Computed values

neutral loss of PF3 on electron ionization of gaseous Pd(PF3)2 (products: Pd(PF3)⁺ + PF3 + 2 e⁻)
functional: ωB97M-V//ωB97X-D3(BJ)
remark: not checked against measurements
thermochemical threshold Eth(0 K): 9.56 eV

dissociative electron capture by gaseous RuH2F to give RuHF + H⁻
functional: B2GP-PLYP-D3(BJ)//ωB97X-D3(BJ)
remark: not checked against measurements; a species has a lower, rearranged form; a ground state's spin is unsure
thermochemical threshold Eth(0 K): 1.75 eV

gas-phase ion-pair formation e⁻ + CoCl2(OMe2) → CoCl2⁻ + Me2O⁺ + e⁻
functional: ωB97M-V//ωB97X-D3(BJ)
remark: not checked against measurements
thermochemical threshold Eth(0 K): 8.08 eV

non-resonant production of the Ca⁺/S⁻ ion pair by electron impact on gaseous CaS
functional: ωB97M-V//ωB97X-D3(BJ)
remark: not checked against measurements
thermochemical threshold Eth(0 K): 7.30 eV

the gas-phase dissociative ionization e⁻ + HCO → CO + H⁺ + 2 e⁻
functional: CCSD(T)//ωB97X-D3(BJ)
remark: not checked against measurements
thermochemical threshold Eth(0 K): 14.19 eV

gas-phase dissociative ionization e⁻ + AsH2Me → AsH2 + CH3⁺ + 2 e⁻
functional: PBE0-D3(BJ)//ωB97X-D3(BJ)
remark: not checked against measurements
thermochemical threshold Eth(0 K): 12.61 eV

gas-phase dissociative electron attachment e⁻ + GaF3(PMe3) → GaF2(PMe3)⁻ (as loosely held pieces) + F
functional: PBE0-D3(BJ)//ωB97X-D3(BJ)
remark: not checked against measurements
thermochemical threshold Eth(0 K): 3.56 eV

BO⁻ + OH⁺ ion-pair channel of gas-phase BO(OH) under electron impact
functional: B2GP-PLYP-D3(BJ)//ωB97X-D3(BJ)
remark: not checked against measurements
thermochemical threshold Eth(0 K): 16.57 eV

gas-phase dissociative electron attachment e⁻ + SiMe3(SH) → SiMe3⁻ + SH
functional: r2SCAN-D4//ωB97X-D3(BJ)
remark: not checked against measurements
thermochemical threshold Eth(0 K): 3.19 eV

gas-phase dissociative ionization e⁻ + NiMe2 → NiMe + CH3⁺ + 2 e⁻
functional: PBE0-D3(BJ)//ωB97X-D3(BJ)
remark: not checked against measurements; a ground state's spin is unsure
thermochemical threshold Eth(0 K): 11.85 eV

formation of the TiCl(NH2)2⁺/Cl⁻ ion pair in electron collisions with free TiCl2(NH2)2 molecules
functional: CCSD(T)//ωB97X-D3(BJ)
remark: not checked against measurements; some of this molecule's thresholds have a large triples correction
thermochemical threshold Eth(0 K): 8.01 eV

the gas-phase ion-pair formation e⁻ + ZrCl(NH2) → Zr(NH2)⁺ + Cl⁻ + e⁻
functional: r2SCAN-D4//ωB97X-D3(BJ)
remark: not checked against measurements; a ground state's spin is unsure
thermochemical threshold Eth(0 K): 7.72 eV

gas-phase dissociative ionization e⁻ + Rh(iPr-amd)(CO) → Rh(iPr-amd) + CO⁺ + 2 e⁻, iPr-amd: N,N'-diisopropylacetamidinato
functional: ωB97M-V//ωB97X-D3(BJ)
remark: not checked against measurements; a ground state's spin is unsure; spin-contaminated
thermochemical threshold Eth(0 K): 16.35 eV

neutral loss of OH on electron ionization of gaseous Zr(OH)3 (products: Zr(OH)2⁺ + OH + 2 e⁻)
functional: CCSD(T)//ωB97X-D3(BJ)
remark: not checked against measurements
thermochemical threshold Eth(0 K): 11.94 eV

gas-phase reaction e + CoBr(CO)3 → Co(CO)3 + Br⁺ + 2e
functional: B2GP-PLYP-D3(BJ)//ωB97X-D3(BJ)
remark: not checked against measurements; a ground state's spin is unsure; spin-contaminated
thermochemical threshold Eth(0 K): 14.91 eV

e + OsO2F2 → F + OsO2F+ + 2e (dissociative ionization, gas phase)
functional: CCSD(T)//ωB97X-D3(BJ)
remark: not checked against measurements; some of this molecule's thresholds have a large triples correction
thermochemical threshold Eth(0 K): 13.46 eV

gas-phase dissociative electron attachment e⁻ + AlEtCl2 → AlEtCl + Cl⁻
functional: B2GP-PLYP-D3(BJ)//ωB97X-D3(BJ)
remark: not checked against measurements
thermochemical threshold Eth(0 K): 1.53 eV

the gas-phase ion-pair formation e⁻ + SnCl2(OH)2 → SnCl2(OH)⁺ + OH⁻ + e⁻
functional: CCSD(T)//ωB97X-D3(BJ)
remark: not checked against measurements
thermochemical threshold Eth(0 K): 10.45 eV

the gas-phase dissociative ionization e⁻ + IrCl(CO) → Ir(CO) + Cl⁺ + 2 e⁻
functional: ωB97M-V//ωB97X-D3(BJ)
remark: not checked against measurements
thermochemical threshold Eth(0 K): 16.49 eV

ion-pair channel e⁻ + Zr(SiH3)4(g) → Zr(SiH3)3⁺(g, rearranged) + SiH3⁻(g) + e⁻
functional: PBE0-D3(BJ)//ωB97X-D3(BJ)
remark: not checked against measurements
thermochemical threshold Eth(0 K): 6.60 eV

gas-phase dissociative electron attachment e⁻ + H2 → H⁻ + H, parent molecule: hydrogen
functional: B2GP-PLYP-D3(BJ)//ωB97X-D3(BJ)
remark: not checked against measurements
thermochemical threshold Eth(0 K): 3.83 eV

e + NiBr(NH2) → Br + Ni(NH2)+ + 2e (dissociative ionization, gas phase)
functional: ωB97M-V//ωB97X-D3(BJ)
remark: not checked against measurements
thermochemical threshold Eth(0 K): 11.13 eV

gas-phase ion-pair formation e⁻ + HfCl3(SMe) → HfCl3⁺ + SMe⁻ + e⁻
functional: ωB97M-V//ωB97X-D3(BJ)
remark: not checked against measurements
thermochemical threshold Eth(0 K): 9.84 eV

gas-phase dissociative ionization e⁻ + WPhCl5 → WCl5 + Ph⁺ + 2 e⁻
functional: r2SCAN-D4//ωB97X-D3(BJ)
remark: not checked against measurements
thermochemical threshold Eth(0 K): 9.76 eV

gas-phase dissociative electron attachment e⁻ + ZrCp(NMe2)3 → ZrCp(NMe2)2 + NMe2⁻
functional: B2GP-PLYP-D3(BJ)//ωB97X-D3(BJ)
remark: not checked against measurements
thermochemical threshold Eth(0 K): 3.21 eV

gas-phase ion-pair formation e⁻ + GaMe2(OEt) → GaMe2⁺ + OEt⁻ + e⁻
functional: B2GP-PLYP-D3(BJ)//ωB97X-D3(BJ)
remark: not checked against measurements
thermochemical threshold Eth(0 K): 8.39 eV

the gas-phase ion-pair formation e⁻ + Mo(EtCp)(CO)2(NO) → Mo(EtCp)(CO)(NO)⁻ + CO⁺ + e⁻
functional: B2GP-PLYP-D3(BJ)//ωB97X-D3(BJ)
remark: not checked against measurements; spin-contaminated
thermochemical threshold Eth(0 K): 15.36 eV

OH⁺ + RhCl2 + 2e⁻ fragmentation channel of gas-phase RhCl2(OH) under electron impact
functional: ωB97M-V//ωB97X-D3(BJ)
remark: not checked against measurements; a ground state's spin is unsure
thermochemical threshold Eth(0 K): 15.07 eV

the gas-phase dissociative ionization e⁻ + Mo(allyl)(CO)2 → Mo(CO)2 + allyl⁺ + 2 e⁻
functional: B2GP-PLYP-D3(BJ)//ωB97X-D3(BJ)
remark: not checked against measurements; a ground state's spin is unsure
thermochemical threshold Eth(0 K): 11.10 eV

gas-phase dissociative electron attachment e⁻ + TiCl2(NMe2)2 → TiCl(NMe2)2⁻ + Cl
functional: ωB97M-V//ωB97X-D3(BJ)
remark: not checked against measurements; a ground state's spin is unsure
thermochemical threshold Eth(0 K): 3.75 eV

polar dissociation of an isolated La(OH)2 molecule to La(OH)⁺ and OH⁻ by electron impact
functional: r2SCAN-D4//ωB97X-D3(BJ)
remark: not checked against measurements
thermochemical threshold Eth(0 K): 8.83 eV

gas-phase dissociative ionization e⁻ + BCl2(OPh) → BCl2⁺ + OPh + 2 e⁻
functional: r2SCAN-D4//ωB97X-D3(BJ)
remark: not checked against measurements
thermochemical threshold Eth(0 K): 12.06 eV